According to r²SCAN, Sr2CaAu4Al3 (#115) has an ε_2^inter(0.5 eV) of 80, an ε_2^inter(0.75 eV) of 73, an ε_2^inter(1 eV) of 35, an ε_2^inter(1.25 eV) of 27, an ε_2^inter(1.5 eV) of 25 and an ε_2^inter(2 eV) of 12. According to r²SCAN, AlH2P3O10 (#14) has a H–O nearest-neighbor distance of 0.98 Å, a P–O nearest-neighbor distance of 1.49 Å and an Al–O nearest-neighbor distance of 1.84 Å. At the r²SCAN+rVV10 level, ordered Rb0.5Li0.5HgBr3 (#1) shows an average volume of rubidium atoms by Bader partitioning of 29.6 Å3, an average volume of lithium atoms by Bader partitioning of 4.2 Å3, an average volume of mercury atoms by Bader partitioning of 24.2 Å3 and an average volume of bromine atoms by Bader partitioning of 39.2 Å3. According to r²SCAN+rVV10, K6RaBr8 (#225) has a volume of 38 Å^3/atom. At the r²SCAN+rVV10 level, Cs3NpO2Cl4 (#15) shows an elastic constant C44 of 10.1 GPa, an elastic constant C55 of 9.6 GPa, an elastic constant C66 of 12.0 GPa, an elastic constant C15 of 2.3 GPa, an elastic constant C25 of 3.9 GPa and an elastic constant C35 of -2.9 GPa. According to r²SCAN, bismuth phosphate (BiPO4) (#141) has a 6s-projected electron count per Bi site in the occupied bands of 1.9, a bismuth 6s band centre (filled states only, valence band top at zero) of -7.37 eV, a 6p-projected electron count per Bi site in the occupied bands of 1.1, a bismuth 6p band centre (filled states only, valence band top at zero) of -4.49 eV, a 3p-projected electron count per P site in the occupied bands of 1.0 and a phosphorus 3p band centre (filled states only, valence band top at zero) of -4.89 eV. According to r²SCAN+U+rVV10, cobalt(II) tetrafluoroborate (Co(BF4)2) (#15) has an electron DOS mass m_de of 31 m₀, an effective density of states for electrons at T = 300 K of 4.3e+21 cm⁻³, a ΔE to next CB (same spin) of 0.00 eV, a ΔE from CBM to opposite-spin CBM of 2.16 eV, a m_h* of 41 m₀ and a hole density-of-states effective mass of 19 m₀. According to r²SCAN+rVV10, SrInSnBi (#47) has a formation energy of -0.5 eV/atom. According to r²SCAN, MnRhPdGe (#119) has a principal component of the electric field gradient at the palladium site of -2.45 ×10²¹ V/m², an EFG asymmetry parameter η at the Pd site of 0.31, a size of the Pd NMR quadrupolar coupling C_Q of 39.1 MHz, a max. NQR freq. (Pd) of 11.5 MHz, a principal component of the electric field gradient at the germanium site of 0.83 ×10²¹ V/m² and an EFG asymmetry parameter η at the Ge site of 0.00. According to r²SCAN, Mn2NiCuSb2 (#160) has a R at λ = 450 nm of 51 %, a R at λ = 550 nm of 42 %, a R at λ = 633 nm of 37 % and a R at λ = 650 nm of 37 %. At the r²SCAN level, Sr3PdPt6B2 (#166) shows a CIE L* of 78, a redness (a*) of 4, a b* coordinate in CIELAB colour space of 7 and a chroma C* of 8. According to r²SCAN+rVV10, Sb3AsS6 (#11) has a shear modulus of elasticity of 8.2 GPa, an E of 22.3 GPa, a ν of 0.36, a crystallographic density D_x of 4.25 g/cm^3, a bulk modulus under hydrostatic loading of 22.9 GPa and a universal anisotropy index (5G_V/G_R + K_V/K_R − 6) of 16. According to r²SCAN, Ta2FeGa3 (#194) has a formation energy of -0.3 eV/atom. According to r²SCAN+rVV10 shifted to the HSE06 gap, ammoniated mercury (Hg(NH2)Cl) (#51) has an absorption threshold for vertical transitions at α = 1 μm⁻¹ of 4.54 eV, a calculated energy difference ΔE (absorption onset minus band gap) of 0.66 eV, an absorption threshold for vertical transitions at α = 10 μm⁻¹ of 5.26 eV, a direct optical absorption coefficient α at λ = 589 nm of 0.00 per μm and a limiting efficiency of a 0.5-micrometre-thick solar cell based on the direct absorption spectrum of 0.0 %. According to r²SCAN+rVV10, BaAl2Se2S2 (Cccm) has an elastic constant C11 of 99.2 GPa, an elastic constant C12 of 18.9 GPa, an elastic constant C13 of 21.5 GPa, an elastic constant C22 of 55.5 GPa, an elastic constant C23 of 22.5 GPa and an elastic constant C33 of 53.1 GPa. According to r²SCAN, Rh5GaAl2 (Pbam) has a bulk modulus K of 222 GPa. At the r²SCAN level, Co4Ni15Al (#123) shows a volume of 11 Å^3/atom. At the r²SCAN+rVV10 level, Y3InS (#63) shows a d(log moment)/d(log volume) of 0.85 and a bulk modulus under hydrostatic loading of 70.2 GPa. According to HSE, SrPt3Si2 (#194) has a calculated band-gap energy of 0.0 eV. At the r²SCAN level, Ni6CuZn3 (P21/m) shows a Bader partial charge averaged over Ni sites of -0.13 e, a Bader partial charge averaged over Cu sites of -0.02 e and a Bader partial charge averaged over Zn sites of 0.26 e. At the r²SCAN+U level, Ce5Hf2O12 (#12) shows a calculated band gap of the insulating spin channel of 4.38 eV. According to HSE, C12H15N7O2 (P21/m) has a calculated band-gap energy of 4.1 eV. At the r²SCAN level, B6O (R-3m) shows an electron DOS mass m_de of 0.33 m₀, an effective density of states for electrons at T = 300 K of 4.8e+18 cm⁻³, an energy distance from the lowest conduction band to the next of 2.41 eV, a m_h* of 0.54 m₀, a hole density-of-states effective mass of 0.87 m₀ and a VB effective density of states at 300 K of 2e+19 cm⁻³. At the r²SCAN level, C16H14F2N2O2 (#2) shows an E_g (r2SCAN, no SOC) of 3.74 eV.